formula  case  theory  remark  result
CoSi on Si(001), with segregated Te  -  r²SCAN with HSE06 band edges  this method failed its lab check  Schottky barrier Φn 0.26 eV; Schottky barrier Φp 0.86 eV
cubic YH2(111)/monoclinic Ba3P14(10-1) interface  -  r²SCAN+rVV10 with HSE06 band edges  this method failed a lab check: a barrier's change between two metals on one substrate  Schottky barrier Φn 0.53 eV; Schottky barrier Φp 1.90 eV
B0.7Hf0.3ON0.43/GaN heterojunction  -  r²SCAN with hybrid band edges  a learned potential made the glass  valence-edge offset (barrier for holes from GaN into B0.7Hf0.3ON0.43) 0.53 eV
cubic PrHg(100)/tetragonal Cu2ZnSnS4(100) stack  -  r²SCAN+rVV10  this method failed a lab check: work of separation  work of separation (WoS) 3.11 J/m²
Si(111) covered by Ni2In3  -  r²SCAN with HSE06 band edges  this method failed its lab check  Schottky barrier Φn 0.56 eV; Schottky barrier Φp 0.55 eV
Si(110) covered by ScSi, with Pt segregated at the interface  -  r²SCAN with HSE06 band edges  this method failed its lab check  Schottky barrier Φn 0.61 eV; Schottky barrier Φp 0.51 eV
monolayer TiS3 on Mo(111)  -  r²SCAN+rVV10  the sheet didn't stay whole  unrelaxed W_sep 5.359 J/m²; interlayer distance 1.567 angstrom; work function Φ of the contact 4.089 eV; vacuum level change (sheet-covered minus bare surface) 0.758 eV
Ge in place of Si at the interface of TiSi(010) on Si(110)  0.8×10¹⁴ per cm²  DFT (r2SCAN)  the contact is strongly strained; an idealized interface; this method failed its lab check  impurity energy at the interface relative to the Si interior -0.09 eV; energy of segregation to the interface from within TiSi -0.48 eV
ZrO2 with a crystalline Au overlayer, interfacial oxygen 2 nm⁻²  -  DFT (r2SCAN)  a learned potential made the glass  Φm,vac (separated metal slab) 6.154 eV; rigid work of separation 2.020 J/m²
Ge(111) covered by LaPt2  -  r²SCAN with HSE06 band edges  this method failed its lab check  Schottky barrier Φn 0.49 eV; Schottky barrier Φp 0.16 eV
rhombohedral RbTbS2(10-14)/cubic ZnSe2(110) stack  -  r²SCAN+rVV10  -  work of separation (WoS) 0.62 J/m²; shortest interatomic distance across the interface 2.24 angstrom; interface dipole barrier -0.98 eV
rhombohedral CaSnO3(10-14)/cubic ScF3(110) interface  -  r²SCAN+rVV10 with HSE06 band edges  -  valence band lineup (CaSnO3 measured from ScF3) 2.15 eV; conduction band lineup (CaSnO3 measured from ScF3) -1.84 eV